DFT results

Formula & Symmetry & Case & Method & Result \\
\hline
NaGaPbO$_{4}$ & I$\bar{4}$ & - & MS0 & formation enthalpy -1.44 eV atom⁻¹ \\
Ti$_{3}$Ir$_{2}$NiZn$_{3}$ & P$\bar{6}$2m & - & DFT (PBEsol) & c$_{44}$ 63.66 GPa; ν$_{H}$ 0.348; longitudinal sound speed in the polycrystalline material 4.993 km/s; transverse acoustic velocity v$_{T}$ in polycrystalline form 2.411 km/s; Debye temperature Θ$_{D}$ from the average sound velocity 333.8 K \\
ordered HgS$_{0.25}$Se$_{0.5}$Te$_{0.25}$ & C2/m & - & DFT (PBEsol) & softest optical mode frequency at q = 0 (negative if unstable) -45.38 1/cm \\
PtNiGeSi & Pmm2 & at 2.5 GPa & HSEsol & softest optical mode frequency at q = 0 (negative if unstable) 135.9 1/cm \\